Calculated properties

At the r²SCAN level, Cr₆GaGe (Pm-3) shows an elastic shear modulus of 97 GPa and an elastic modulus of 210 GPa.
According to r²SCAN, NaLaZnWO6 (C2/m) has a cell volume per atom of 12.1 A^3/atom.